Calculated properties

We ran PBEsol on a (311) slab of rhodium (Rh) (~11 Å thick, outermost Rh replaced by Pt) and found that its calculated bandgap energy is 0.0 eV.

When a neutral Al vacancy defect in Ti4AlGeC2 (P-6m2) (-1.2% biaxial strain in the (0001) plane of the ordered structure, 32-atom supercell, referenced to the pure elements) is calculated with SevenNet-0 (machine-learned potential), the formation enthalpy is 2.1 eV.

When Sn substituting for Al in AlInGa2O6 (R3) (1 in 4) is calculated with r2SCAN, the substitution energy is 5.7 eV.

When a (100) slab of GaAl2NP2 (I-4m2) (t_film = 5.5 Å) is calculated with HSE06@PBE, the calculated lowest direct bandgap is 1.296 eV.

When the (10-10) surface of alpha-NaS (P-62m) (4.4 Å film) is calculated with PBEsol, the VBM depth below vacuum is 3.4 eV.

We ran HSE06 on a (110) slab of chalcopyrite magnesium germanium arsenide (t_film = 10.6 Å) and found that its VBM depth below vacuum is 5.6 eV.

We ran PBE+D3 on a (110) slab of Cd2SSe (P4/mmm) (t_film = 5.5 Å) and found that its VBM depth below vacuum is 5.3 eV.

We ran PBEsol on a (11-20) slab of hafnium (Hf) (ca. 10 Å thick) and found that its electron work function is 3.2 eV.

When the (010) surface of Ga2Al2P3As (Cm) (9.8 Å film) is calculated with HSE06@PBE, the electron affinity (EA) is 4.2 eV.

We ran PET-OMat-S+D3(BJ) (machine-learned potential) on a (010) slab of Ga3AlP2As2 (Cm) (t_film = 3.9 Å) and found that its surface energy is 0.8 J/m^2.

When a Cu-on-Zn substitution in zinc aluminate (ZnAl2O4) (Cmcm) (1/6 substitution) is calculated with MACE-MPA-0 (machine-learned potential), the substitution energy is 2.0 eV.

When titanium tin nitride (Ti5SnN6) (C2/m) is calculated with r2SCAN+SOC, the N(E) within ~0.4 eV of EF is 0.456 states/eV per atom.